{"compound": "oP10-chromium tetraboride", "method": "DFT (r2SCAN)", "density [g/cm³]": 4.34, "energy above competing phases [meV/atom]": -61, "cohesive energy [eV/atom]": 5.92, "states at Fermi level [per eV per atom]": 0.07, "experiment": "density 4.25 g/cm³ (theoretical density)"}
{"compound": "Zn₂GeS₄", "space_group": "No. 121", "method": "DFT (r2SCAN)", "net magnetic moment [μB per atom]": 0.0}